DFT results

Sn_6 on unpassivated Si(100) p(2×2) (buckled-dimer reconstruction), most stable cluster geometry obtained, surface reaction not included / r²SCAN+rVV10 (remark: this method missed its lab check; a larger cell may hold a lower, longer shape; the flat form isn't level) / cohesive energy per atom of the adsorbed cluster, including its bonding to the surface, vs. free atoms (positive = bound) 3.77 eV / reaction energy for dissociation into adsorbed fragments of 4 and 2 atoms -0.03 eV / reaction energy for dissociation into adsorbed fragments of 3 and 3 atoms -0.43 eV